DFT results

formula	system	method	remark	log10 of the reaction rate per free site (s⁻¹) from the gas at 1 Torr and 25 °C	log10 of the reaction rate per free site (s⁻¹) from the gas at 1 Torr and 250 °C	log10 of the reaction rate per free site (s⁻¹) from the gas at 1 Torr and 600 °C	log10(k/s⁻¹) from the adsorbed state at 25 °C	log10(k/s⁻¹) from the adsorbed state at 250 °C	log10(k/s⁻¹) from the adsorbed state at 600 °C
Si(100)-(2×1) surface with every surface dimer terminated by one F per atom	etch step (*Si)SiF3 + HF(g) → *SiH + SiF4(g) (HF breaking the last Si-Si back bond; once the site has reacted with 2 F2; Ge in place of one of the site's Si neighbours), cell area 1.18 nm²	transition-state theory on r2SCAN+rVV10	this method missed its lab check on barriers	-14.7	-7.5	-3.6	-10.2	-1.1	3.8